{"compound": "GeIn2Te4", "space_group": "R3m, No. 160", "system": "2D sheet, 1 layer", "method": "r2SCAN+rVV10", "remark": "doubtful", "work function [eV]": 5.28}
{"compound": "half-Heusler MgNiBi(110) surface", "space_group": "F-43m, No. 216", "system": "6.7 Å film", "method": "DFT (PBE)", "work function [eV]": 4.11}
{"compound": "LaIr2As2(110) surface", "space_group": "P4/nmm, No. 129", "system": "8.7 Å film", "method": "PW91", "work function [eV]": 4.00}
{"compound": "NbWSn2S8", "space_group": "Cm", "system": "sheet, 1 layer", "method": "PBE+D3(BJ)", "work function [eV]": 5.91}